Calculations on a substitutional tellurium impurity at the arsenic site (Te_As) in ordered Mg0.5Hg0.5SiAs2 (I-4) (1-in-20 replacement) with r²SCAN+rVV10 (remark: doubtful: it includes the strain energy of another functional's geometry) yield a substitutional energy of 1.17 eV.
With PET-OMAD-S (machine-learned potential), we obtain for Al substituting for In in InB4P5 (Imm2) (1 in 5) a substitutional energy of -1.29 eV.
Calculations on a substitutional arsenic impurity at the nitrogen site (As_N) in VRbN2 (Fd-3m) (1-in-16 replacement) with r2SCAN (remark: doubtful: the cell's symmetry or starting geometry may have kept it from a lower structure) yield a substitutional energy of 1.96 eV.
Calculations on Hf substituting for Cr in L12 CrPt3 (Pm-3m) (1 in 8) with r²SCAN-L (remark: doubtful: it includes the strain energy of another functional's geometry) yield a substitutional energy of -3.20 eV.
With MACE-MPA-0 (machine-learned potential), we obtain for a substitutional aluminum impurity at the platinum site (Al_Pt) in L12 AgPt3 (1-in-24 replacement) a substitutional energy of -2.25 eV.
With r2SCAN, we obtain for a substitutional lutetium impurity at the gadolinium site (Lu_Gd) in zircon-type gadolinium vanadate (1-in-6 replacement) a substitutional energy of 0.11 eV.
With AM05, we obtain for a substitutional tungsten impurity at the yttrium site (W_Y) in tetragonal yttrium dicarbide (I4/mmm) (1-in-16 replacement) (remark: doubtful: it includes the strain energy of another functional's geometry) a substitutional energy of 4.19 eV.
Calculations on a substitutional hafnium impurity at the tantalum site (Hf_Ta) in Mo9Ta2 (P-1) (1-in-6 replacement) with PBEsol yield a substitutional energy of 0.15 eV.